DFT results

v2-sregTM gives the (110) surface of Zr5Mo (space group P4/mmm) (7.0 Å film) an average DOS within approximately ±0.2 eV of the Fermi level of 1.542 states/eV per atom.
r2SCAN+SOC predicts that the (110) facet of L21 ScPd<sub>2</sub>In (4.6 Å thin film) has an average DOS within approximately ±0.2 eV of the Fermi level of 0.514 states/eV per atom.
r²SCAN predicts that BaMgAgGa (space group R3m) has an average DOS within approximately ±0.2 eV of the Fermi level of 0.590 states/eV per atom and a mean magnitude of the group velocity on the Fermi surface of 3.612 10⁵ m/s.
r²SCAN gives the (101) facet of ordered NbW<sub>0.8</sub>Mo<sub>0.2</sub> (space group P4/mmm) (12.6 Å thin film) an average DOS within approximately ±0.2 eV of the Fermi level of 0.735 states/eV per atom.